Computed values

compound & symmetry & functional & specific heat capacity at constant volume c_V (T = 298 K) [J/(g K)] \\
\hline
O₆RuSrTe & P312 & DFT-r2SCAN & 0.412 \\
AgBa₂F₈ & Immm & DFT-r2SCAN & 0.458 \\
AgBaSeTe₂Y & Cmcm & r2SCAN+rVV10 & 0.219 \\
Mg₆MnO₈Zn & P4/mmm & r2SCAN+U & 0.782 \\
Sr3Te2S & I4/mmm & r2SCAN+rVV10 & 0.264 \\
low-BaO₅Si₂ & - & DFT-r2SCAN & 0.481 \\
Zn2GaCr3Se8 & R-3m & DFT-r2SCAN & 0.332 \\
As₂MgSe₄ & R3̄m & r2SCAN+rVV10 & 0.341 \\
Ba₄CaSe₅ & R3̄m & r2SCAN+rVV10 & 0.247 \\
Ti3O3N2 & Cmcm & DFT-r2SCAN & 0.653 \\
GaAlSb2 & I-42d & r2SCAN+rVV10 & 0.273 \\
Au₂CaO₁₆S₄ & C2/m & DFT-r2SCAN & 0.450 \\
AlMnS₄Sc & Imma & DFT-r2SCAN & 0.609 \\
CaCu₂F₈Sr & I4̄ & DFT-r2SCAN & 0.640 \\
α-quartz SiO2 & P3221 & DFT-r2SCAN & 0.732 \\
MgTe & R3m & r2SCAN+rVV10 & 0.308 \\
GaNaO₂ & R3̄m & DFT-r2SCAN & 0.631 \\
CrHgO₆Pb₂ & P1̄ & r2SCAN+rVV10 & 0.260 \\
CrF₂O₈P₂V & P1̄ & r2SCAN+U & 0.700 \\
K₂S₂SeTh & C2/m & r2SCAN+rVV10 & 0.314 \\
Ba2BiInS5 & Cmc21 & r2SCAN+rVV10 & 0.279 \\
In₂Mg₃S₆ & R3 & r2SCAN+rVV10 & 0.493 \\
Ca₃N₂OZn & P4/mmm & DFT-r2SCAN & 0.633 \\
F₄NiRb₂ & I4/mmm & r2SCAN+U & 0.518 \\
BaRuSbO6 & P312 & DFT-r2SCAN & 0.372 \\
Al₂O₅Ti & Cmc2₁ & DFT-r2SCAN & 0.743 \\
In₃Sc₂Se₆Y & C2/m & r2SCAN+rVV10 & 0.290 \\
CdCsSe₃Y & Cmcm & r2SCAN+rVV10 & 0.254 \\
thorutite (O₆ThTi₂) & - & DFT-r2SCAN & 0.403 \\
PS₂Se₂Y & P1̄ & r2SCAN+rVV10 & 0.389 \\
chalcopyrite BCuS₂ & - & DFT-r2SCAN & 0.562 \\
Fe(H₂PO₄)₂·2H₂O & P2₁/c & r2SCAN+U+rVV10 & 0.898 \\